DFT results

Al2 Ga2 O8 Ti1 [C2/m] by SevenNet-0 (machine-learned potential) => isotropic shear modulus μ (Hill approximation) 68.51 GPa, VRH Young's modulus 178.9 GPa, highest Gamma-point phonon wavenumber of the calculated cell 792.2 cm^-1, energy of mixing ΔE_mix (reference states: Ga4TiO8 and Al4TiO8, both in space group C2/m) 3.345 meV atom⁻¹, Voigt-Reuss-Hill Poisson ratio ν_VRH 0.306, longitudinal wave speed c_L in a polycrystal 7.607 km/s
Ga1 In1 N4 Sc2 [R3m] by r2SCAN meta-GGA => formation energy from the elements -1.09 eV/atom
Ga1 Ge1 Sb2 [R-3m] by optB88-vdW => lowest optical phonon frequency at Γ (imaginary shown as negative) 79.05 cm^-1
Cu1 P3 Si2 [Imm2] by MS2 => theoretical energy gap 0.00 eV
In1 La1 Te2 [R3m], -1% uniaxial strain along [11-20] by SCAN0 => theoretical minimum vertical band gap 2.790 eV
CaLa2TiO6 [R3] by r2SCAN meta-GGA (remark: doubtful) => c13 66.95 GPa, c33 216.8 GPa, c44 39.45 GPa, Voigt-Reuss-Hill Poisson ratio ν_VRH 0.322, longitudinal wave speed c_L in a polycrystal 5.934 km/s, isotropic aggregate V_S 3.041 km/s
Be1 Pb4 S1 Se4 [R3m] by r2SCAN meta-GGA => density 6.099 g/cc, average nearest-neighbor distance 2.648 Å, unit-cell parameter a 3.959 Å, unit-cell edge length c 71.36 Å, Pb-site bond length averaged over the 4 nearest neighbours 2.995 Å
Hg1 S2 Zn1 [Pna2_1], -1% biaxial strain in the (001) plane by HSE06 hybrid DFT => theoretical minimum vertical band gap 1.707 eV, E_strain 1.765 meV atom⁻¹, average in-plane stress (tensile positive) -1.252 GPa
Cr7 Ge1 [Pm-3] by PET-OMat-S (machine-learned potential) => cell volume per atom 11.8 Å^3/atom
K2SiH6 [P-3m1] by GGA-PBEsol => cell volume per atom 11.9 Å^3/atom
Ba1 Ga1 O5 Ta1 [C2/c] by HSE06 hybrid DFT => theoretical energy gap 5.03 eV
Ir2 Ru1 W1 [P4/mmm] by GGA-PBEsol (remark: without LO-TO splitting) => ω_max(Γ) 201 cm^-1